Simulation summary

With transition-state theory on rev-vdW-DF2//r²SCAN+rVV10, we obtain for the etch step NF3(g) → 2 F (each on 1 Hf) + NF (on 1 O) (NF3 breaking its N-F bond) on a-HfO$_{2}$ surface, no adsorbates (1.19 nm² surface cell) (remark: not checked against measurements; one patch of a glass that a learned potential made) a common logarithm of the reaction frequency per free site in s⁻¹ at 600 °C, gas supplied at 1 Torr of 3.9.

Calculations on polar orthorhombic (Pca21) ZrO2 with Ca on 3.12% of the cation sites and compensating vacancies on 1.56% of the O sites (stress-free, one quasi-random Zr31CaO63 cell, uniform polarization reversal with oxygen crossing the cation planes, through Pbcm) with r²SCAN+rVV10 yield a V$_{TS}$ per cation of 33.27 Å³ and a theoretical band-gap energy (at the transition state) of 3.7 eV.

With CCSD(T)//ωB97X-D3(BJ), we obtain for the gas-phase ion-pair formation e⁻ + Ni(NH2) → Ni⁺ + NH2⁻ + e⁻ (remark: not checked against measurements; spin-contaminated) a 0 K thermochemical limit for the reaction of 9.75 eV.

With HSE06-D3(BJ)//r²SCAN+rVV10, we obtain for the reaction In(CH3)2* → InCH3* + CH3(g) (desorption of a radical) at a surface As atom at the trench's edge on β2(2×4) reconstruction of otherwise bare GaAs(001) (2.55 nm² surface cell) (remark: not checked against measurements; the surface rearranged as it relaxed) an energy change on desorption of 2.71 eV.

With PBE0-D3(BJ), we obtain for the gas-phase reaction Sc(vinyl)3 → Sc(vinyl)2 + vinyl (remark: not checked against measurements) a bond dissociation enthalpy (BDE) at 298 K of 337.7 kJ mol⁻¹ and a ΔrS(298 K, 1 bar) of 169 J/(mol K).

Calculations on one CO2 molecule in organosilicate glass (SiCOH) with two methyl groups to three Si (modelled as Si27C18O45H54) (at one cell's lowest site, centred 2.52 Å from the nearest atom of the undisturbed glass, closest contact O to H 2.55 Å) with r²SCAN on r²SCAN+rVV10 geometries (remark: not checked against measurements; the glass is a bond-switching model) yield a ΔE$_{sol}$ (free gas → dissolved state, negative if exothermic) of -0.08 eV.

With DFT (r2SCAN), we obtain for interstitial H at the Σ5 (310)[001] symmetric tilt grain boundary in fluorite CoSi2 (boundary loaded with 1.12 solute atoms per nm²) (remark: a lower structure may exist) a shortest H–Co interatomic distance of 1.61 Å, a shortest H–Si interatomic distance of 1.93 Å, a Bader-analysis charge state of the hydrogen solute (negative = electrons gained) of -0.23 e and a solute-induced expansion normal to the boundary (relative to the clean boundary) of 0.02 Å.

Calculations on Ca-doped antipolar orthorhombic Pbca ZrO$_{2}$ with 3.12% Ca on the cation sites and 1.56% charge-compensating O vacancies on the O sites (Zr$_{31}$CaO$_{63}$ SQS supercell, one configuration, matched to the polar phase's (001) plane at -3% biaxial strain, own lowest-energy orientation) with r²SCAN+rVV10 (remark: not checked against measurements) yield an energy above the polar Pca2_1 film of -84.7 meV per formula unit.

Calculations on adsorbed BF$_{2}$ on Mo(321) with preadsorbed B at 23.4 atoms/nm² (surface cell area 1.11 nm²) with r²SCAN+rVV10//rev-vdW-DF2 (remark: the same calculation in rev-vdW-DF2 missed its lab check on clean surfaces; the layer has a lower arrangement that the search missed) yield a formation energy w.r.t. HF(g) + BH$_{3}$(g) + H$_{2}$(g) of -3.86 eV and an E$_{ads}$ − E$_{ads}$(clean surface), positive if weaker of -0.10 eV.

With rev-vdW-DF2, we obtain for decomposition of surface-bound W(cyclo-CCHCHCHCH) to adsorbed W and adsorbed cyclo-CCHCHCHCH on tungsten (110) (remark: this method puts whole depositions too far uphill) a surface reaction energy ΔE, each adsorbate in its own cell of 0.05 eV.

With LAK on r²SCAN geometries, we obtain for tellurium-doped silicon (Fd-3m) with a substitutional dopant concentration of 9.2×10²⁰ cm⁻³ (1.85 at.%) (neutral dopants arranged periodically, fixed undoped r2SCAN cell, without spin-orbit interaction) (remark: the same calculation in HSE06 missed its lab check; the mass is rough, as the band is strongly mixed) an electron optical mass of 0.449 m_0 and an unscreened plasma frequency of 2.38 eV.

Calculations on AlH3(NEtMe2) adsorbed on bare Cu(111) (undissociated, 1.14 molecules/nm²) with r²SCAN+rVV10 (remark: this method missed its lab check; at best metastable, as a reacted form is lower in r2SCAN+rVV10) yield a binding energy to the surface (negative if bound) of -2.00 eV.

With RPBE + a Boltzmann size-effect model, we obtain for titanium tin carbide MAX phase (space group P6$_{3}$/mmc) (grain-boundary-free, perfectly rough surfaces (p = 0), orientationally averaged) (remark: not checked against measurements; its bulk resistivity comes from a calculation that missed its lab check) an electrical resistivity at T = 295 K for a square cross-section interconnect line with 5 nm width of 53.8 μΩ·cm, an electrical resistivity at T = 295 K for a square cross-section interconnect line with 10 nm width of 35.6 μΩ·cm, an electrical resistivity at T = 295 K for a square cross-section interconnect line with 20 nm width of 26.5 μΩ·cm and an electrical resistivity at T = 295 K for a square cross-section interconnect line with 50 nm width of 21.4 μΩ·cm.

With DD-r²SCAN + one-dimensional multiphonon theory with HSE06 coupling, we obtain for V$_{O}$-V$_{O}$ in monoclinic gallium(III) oxide (first O site 3-coordinate by Ga, mean 1.91 Å, second O site 3-coordinate by Ga, mean 1.87 Å, spin-only moments 1 μB (charge +3) and 0 μB (charge +2), charge +3 in a higher-lying local minimum) (remark: one charge is never the lowest (negative U); the pair isn't bound at some charges; other routes probably dominate; such values missed their lab check badly, and real capture can be far faster) a direct MPE electron capture cross section at room temperature (initial charge +3) of 3e-22 cm².

Calculations on low-k OSG hydrolysis in water with HF assisting (cluster Si(CH$_{3}$)$_{3}$-OSiH$_{3}$, Si-O bond broken) (3 extra explicit H2O, [etchant] = 1 M, direct route, no adduct) with ωB97M-V/C-PCM//B3LYP-D4 (remark: this method missed its lab check) yield a complexation free energy at 25 °C (reactant complex minus separated reactants) of 33.5 kJ mol⁻¹, a Gibbs energy at 25 °C of the activated complex (forming Si···O, breaking Si···O, transfer of 5 H) minus that of the isolated reactants of 118.7 kJ mol⁻¹ and a Gibbs free energy change from the separated reactants to the product complex at 25 °C of 44.0 kJ mol⁻¹.

With a mean-field microkinetic model on optB88-vdW//rev-vdW-DF2 (worse than guessing on published processes), we obtain for thermally activated ALD of PtSi using Pt(CH$_{2}$CHCH$_{2}$)$_{2}$/SiH$_{3}$Cl cycles on PtSi(011) terminated by silicon (cell edges b < a < c) (doses: 10 Pa for 2 s then 100 Pa for 10 s, with 5 s purges) (remark: this model missed its lab check; growth from the precursor alone may be false; the model has no sink for the precursor's carbon, so any that stays limits growth; some by-products' volatility is assumed; saturation is unsure, as dense layers rebuild the surface; no growth of PtSi, with solid C favoured; that may be false, as this functional puts deposition too far uphill; not yet steady) a net growth per cycle (GPC) of Pt at 200 °C of 0.030 atoms/nm² and a net growth per cycle (GPC) of Si at 200 °C of 0.018 atoms/nm².